Calculated properties

1. Cl6 K1 Te1 Tl1 (P$\bar{3}$1c, #163): r2SCAN+rVV10 hull distance 60 meV per atom, cohesive energy E$_c$ 2.73 eV atom⁻¹, crystallographic density D$_x$ 3.30 g/cc, SOC-corrected formation energy -1.191 eV atom⁻¹
2. K2Ni2CrSe4 (C2/m): r²SCAN free-carrier plasma frequency 1.78 eV, √⟨v_F²⟩ 3.24 ×10⁵ m/s, ρ$_{0λ}$ product 56.0 ×10⁻¹⁶ Ω m², lowest plasma frequency ω$_p$ 0.09 eV, ħω_p (max) 2.26 eV, best-axis ρλ 29.9 ×10⁻¹⁶ Ω m²
3. CuZn2F6 (P42/mnm): r²SCAN effective mass of electrons 32.00 m_0
4. Ga1 Na3 O12 S3 (R$\bar{3}$, #148): r²SCAN hull distance 0.0 meV per atom, cohesive energy E$_c$ 4.41 eV atom⁻¹, crystallographic density D$_x$ 3.07 g/cc